Computed values

formula & space group & method & G_Hill [GPa] & Hill Young's modulus EH [GPa] & stiffness matrix element C11 [GPa] & stiffness matrix element C12 [GPa] & stiffness matrix element C13 [GPa] & stiffness matrix element C33 [GPa] \\
\hline
SrAg4P2 & R-3m, no. 166 & PET-MAD-S 1.6 (machine-learned potential) & 21.62 & 58.30 & 122.0 & 57.28 & 34.10 & 93.16 \\